Simulation summary

Task: estimate the rev-vdW-DF2 result for *SiBr → *Br + *Si on Mo(110), Si precoverage 14.3 atoms/nm² (simulation cell of 1.12 nm² in the surface plane) (remark: this method missed its lab check on clean surfaces' barriers; the surface itself rearranges; the layer rearranges into a higher form than its reference, and a lower one may exist; a lower path, on which other bonds change too, may exist).
Answer: reverse reaction barrier with respect to separately adsorbed products 0.84 eV

Task: estimate the RPBE//rev-vdW-DF2 result for the splitting of an adsorbed O2 molecule into 2 O adatoms on O-precovered Ir(111), initial O coverage 9.7 nm⁻² (simulation cell of 1.03 nm² in the surface plane) (remark: the barrier may be too high, as the path starts above the reactants' lowest state; the layer rearranges into a higher form than its reference, and a lower one may exist; the search may have missed a lower arrangement of the layer).
Answer: reverse reaction barrier with respect to separately adsorbed products 1.27 eV and coverage-induced shift of the transition-state energy from its clean-surface value, both relative to the gas phase 1.52 eV

Task: estimate the optB88-vdW//rev-vdW-DF2 result for RuOF* dissociation to RuO* + F* on B/Ru(0001) with 23.6 B atoms/nm² (simulation cell of 1.02 nm² in the surface plane) (remark: the same calculation in rev-vdW-DF2 missed its lab check on clean surfaces' barriers; the surface itself rearranges; the layer rearranges into a lower form than its reference; the layer has a lower arrangement that the search missed; the search may have missed a lower arrangement of the layer; only an estimate, as no saddle converged).
Answer: reverse reaction barrier with respect to separately adsorbed products 1.02 eV

Task: estimate the RPBE//rev-vdW-DF2 result for the reaction SiH3Cl* → SiH3* + Cl* on Si-terminated C54-TiSi2(111) precovered with 10.3 Cl per nm² (simulation cell of 1.36 nm² in the surface plane) (remark: the surface itself rearranges; the layer rearranges into a lower form than its reference; the layer has a lower arrangement that the search missed; the barrier may be too high, as the path starts above the reactants' lowest state; counts from the reactant's rearranged layer; the top may be too high, as its layer is in a higher form than the reactant's; may include a further rebuilding of the surface).
Answer: reverse reaction barrier with respect to separately adsorbed products 1.59 eV

Task: estimate the rev-vdW-DF2 result for the reaction Co(CO)(NO)* → Co(NO)* + CO* on Co/Si-terminated CoSi(100) precovered with 15.4 Si per nm² (1.17 nm² cell) (remark: this method missed its lab check on clean surfaces' barriers; the surface itself rearranges).
Answer: reverse reaction barrier with respect to separately adsorbed products 1.20 eV

Task: estimate the optB88-vdW//rev-vdW-DF2 result for H2O* dissociation into OH* and H* on the Si-terminated (112) surface of tetragonal MoSi2 with 14.5 preadsorbed O atoms per nm² (simulation cell of 1.24 nm² in the surface plane) (remark: the same calculation in rev-vdW-DF2 missed its lab check on clean surfaces' barriers; the surface itself rearranges; the layer rearranges into a lower form than its reference; the layer has a lower arrangement that the search missed; the barrier may be too high, as the path starts above the reactants' lowest state; the layer rearranges into a higher form than its reference, and a lower one may exist; may include a further rebuilding of the surface).
Answer: reverse reaction barrier with respect to separately adsorbed products 2.03 eV

Q: What does rev-vdW-DF2 give for the reaction Al(N(CH3)3)* → Al* + N(CH3)3* on Rh(111) precovered with 9.9 AlCl per nm² (simulation cell of 1.01 nm² in the surface plane) (remark: this method missed its lab check on clean surfaces' barriers; the layer rearranges into a higher form than its reference, and a lower one may exist; the saddle has no imaginary mode on a rigid slab; the surface itself rearranges)?
A: The reverse reaction barrier with respect to separately adsorbed products is 1.06 eV.

Q: What does rev-vdW-DF2 give for the reaction HCl* → Cl* + H* on Al-terminated θ-CuAl2(001) precovered with 5.5 Cl per nm² (simulation cell of 1.46 nm² in the surface plane) (remark: this method missed its lab check on clean surfaces' barriers)?
A: The reverse reaction barrier with respect to separately adsorbed products is 1.19 eV.